Formula, Symmetry, Case, Functional, Remark, Result
t-zirconium oxide, -, Pt_i, r²SCAN with HSE06 band edges, "a lower state may be missing; spin-orbit coupling matters here, and is left out; less sure for a partly filled d or f shell; an unsure finite-size correction; the host's gap may be too narrow", transition level above valence band (+5/+4) 1.25 eV; transition level below conduction band (+5/+4) 4.46 eV; transition level above valence band (+4/+2) 2.53 eV; transition level below conduction band (+4/+2) 3.18 eV
bixbyite In2O3, Ia-3, "Li on In's site, on the 24d site with 6 O neighbours at a mean 2.19 Å", DD-RSH-CAM, a charge may not be stable; the host's gap may be too wide, transition level above valence band (0/-1) 2.48 eV; transition level below conduction band (0/-1) 1.20 eV; transition level above valence band (-1/-2) 2.60 eV; transition level below conduction band (-1/-2) 1.08 eV
4H-silicon carbide, P6_3mc, "B_Si-Vac_C complex, minimum-energy configuration at every charge state", HSE06, not checked against measurements, transition level above valence band (0/-1) 2.66 eV; pressure coefficient of the transition level's height above the valence band (0/-1) 0 meV/GPa; pressure coefficient of the transition level's depth below the conduction band (0/-1) 3 meV/GPa
wurtzite cadmium(II) sulfide, -, C_i, G0W0 from r²SCAN + r²SCAN+rVV10 relaxation energies, a lower state may be missing; a charge may not be stable; an unsure finite-size correction; not converged with the cell's size; not checked against measurements, transition level above valence band (+4/+3) 0.46 eV
an extra Cu atom in amorphous Al2SiO5, -, mean over cells' lowest sites, r²SCAN+rVV10 on r²SCAN geometries, not checked against measurements; a learned potential made the glass, transition level above valence band (+2/+1) 0.68 eV; transition level above valence band (+1/-1) 3.36 eV
monoclinic HfO2, P21/c, "Si on Hf's site, net spin 0 μB at charge 0 and 1 μB at charge -1, in a metastable form at charge 0", DD-r²SCAN, -, transition level above valence band (0/-1) 5.02 eV; transition level below conduction band (0/-1) 1.56 eV
Ni_W in free-standing monolayer 2H-WSe2, -, -, dielectric-dependent range-separated hybrid r²SCAN, such values missed their lab check, transition level above valence band (+1/0) 0.49 eV; transition level below conduction band (+1/0) 2.09 eV; transition level relative to the vacuum level (+1/0) -5.28 eV; transition level above valence band (0/-1) 1.58 eV; transition level below conduction band (0/-1) 1.00 eV; transition level relative to the vacuum level (0/-1) -4.19 eV
hexagonal indium(III) nitride, -, O_N, DD-RSH-CAM + a hydrogenic model with r²SCAN's band mass, an unsure finite-size correction; this method missed its lab check, transition level above valence band (+1/0) 0.68 eV; transition level below conduction band (+1/0) 0.00 eV
ScAl7N8, Cm, "H_N, ordered alloy, Wyckoff 4b, NN: 3 Al + 1 Sc, d_avg = 1.91 Å", r²SCAN with HSE06 band edges, the host's gap may be too narrow, transition level above valence band (+2/+1) 2.87 eV; transition level below conduction band (+2/+1) 2.48 eV; transition level above valence band (+1/0) 3.18 eV; transition level below conduction band (+1/0) 2.17 eV; transition level above valence band (0/-1) 4.16 eV; transition level below conduction band (0/-1) 1.19 eV
InGaZnO4, P2/m, "Sn on In's site next to a vacancy of O, with its cations ordered, on the In site with 6 O neighbours at a mean 2.19 Å and the O site with 3 In + 1 Zn neighbours at a mean 2.12 Å, net spin 1 μB at charge +2 and 0 μB at charge +1", HSE06, one charge is never the lowest (negative U); the pair isn't bound at some charges, transition level above valence band (+2/+1) 1.95 eV; transition level below conduction band (+2/+1) 1.07 eV
wurtzite beryllia, -, B_i, HSE06, a lower state may be missing; the guest may have taken a host atom's site; the host's gap may be too narrow; this method missed its lab check, transition level above valence band (+3/+1) 4.60 eV; transition level below conduction band (+3/+1) 4.96 eV
diamond-cubic germanium, Fd-3m, C_i, r²SCAN with HSE06 band edges, "an unsure finite-size correction; a lower state may be missing; spin-orbit coupling matters here, and is left out; a charge may not be stable; this method missed its lab check", transition level above valence band (+1/0) 0.35 eV; transition level below conduction band (+1/0) 0.41 eV; transition level above valence band (0/-1) 0.43 eV; transition level below conduction band (0/-1) 0.32 eV
wurtzite zinc(II) oxide, P6_3mc, Cl_i, G0W0 from r²SCAN + r²SCAN relaxation energies, a lower state may be missing; a charge may not be stable; the host's gap may be too narrow; not converged with the cell's size; not checked against measurements, transition level above valence band (0/-1) 1.94 eV
Si2N2O (disilicon dinitride oxide), Cmc2_1, "Vac_O, M_tot = 1 μ_B at q = +1, M_tot = 0 μ_B at q = 0", r2SCAN, one charge is never the lowest (negative U); this method missed its lab check, transition level above valence band (+1/0) 0.44 eV; transition level below conduction band (+1/0) 5.19 eV
N_Te in free-standing monolayer 2H-MoTe2, -, -, rev-vdW-DF2, such values missed their lab check, transition level above valence band (+1/0) -0.11 eV; transition level below conduction band (+1/0) 1.22 eV; transition level relative to the vacuum level (+1/0) -5.19 eV; transition level above valence band (0/-1) 0.56 eV; transition level below conduction band (0/-1) 0.55 eV; transition level relative to the vacuum level (0/-1) -4.52 eV
quartz (silicon dioxide), P3_221, "F_O, M_tot = 0 μ_B at q = +1, M_tot = 1 μ_B at q = 0", HISS, one charge is never the lowest (negative U); this method missed its lab check, transition level above valence band (+1/0) 6.28 eV; transition level below conduction band (+1/0) 2.69 eV